crystal  space group  theory  remark  near-Fermi-level density of states (DOS, window half-width ≈ 0.4 eV) [states/eV per atom]
hexagonal Mg2TaAlB8  P6/mmm  LDA (VWN)  -  0.151
hexagonal SnPtMo2S8  P-6m2  HSE06+D3(BJ)  -  0.180
OsO2  Pa-3  SCAN  -  0.462
trigonal Hg4SiGe3Te4  P3m1  DFT (r2SCAN)  doubtful  0.154